Calculated properties

Formula; Symmetry; System; Method; Remark; Result
low-density a-InGaZnO4 (ρ = 4.75 g/cm³); -; O atom (neighbours Ga at 1.86 Å (which has 4 O), Ga at 1.95 Å (4 O), In at 2.05 Å (5 O)), undefected host, quenched structure no. 1; r²SCAN; "not checked against measurements; a learned potential made the glass"; initial-state O 1s binding energy relative to the average for oxygen in the defect-free film 0.52 eV
α-quartz SiO2; P3221; interstitial O, charge -1, spin 1/2, about C1 symmetry, nucleus: Si with 5 O at 1.64 to 1.80 Å, 1.7 Å from the atom with the most spin; DD-PBE0 on HSE06 geometries; the isotropic part lacks core polarization; "isotropic hyperfine constant a(²⁹Si) 63.2 MHz; anisotropic HF interaction constant b for ²⁹Si (defined by A∥ = a + 2b) -2.03 MHz"